α-cristobalite SiO$_{2}$(101) with a single-silanol density of 4.9 nm⁻², reaction O-SiHCl2* + H2O → O-SiCl2(OH)* + H2 (co-reactant's ligand exchange; following O-H* + SiHCl3 → O-SiHCl2* + HCl; the grafted Si is bonded to one O of the surface), slab area 1.63 nm² per cell by r²SCAN+rVV10 (remark: not checked against measurements) => initial-state adsorption energy ΔE$_{ads}$ (negative if energetically favourable) -0.72 eV, reaction energy from separated reactants to separated products -1.21 eV, reaction energy ΔE at the best site sampled, with reactants and products at infinite separation -1.33 eV, ΔE$_{rxn}$ from separated reactants to products still adsorbed on the surface -1.27 eV, energy required to desorb the gaseous product 0.06 eV
clean Si(111)-2×2 adatom surface, reaction SbCl3(g) → SbCl2* + Cl* (dissociative adsorption; SbCl2 goes to the Si rest atom and Cl to the Si adatom) at an adatom and the nearest rest atom (bare Si and bare Si), periodic surface cell, 1.54 nm² by r²SCAN+rVV10 (remark: not checked against measurements) => binding energy before reaction (negative if bound) -0.84 eV, reaction energy for the lowest-energy site found, from separated reactants to product -2.70 eV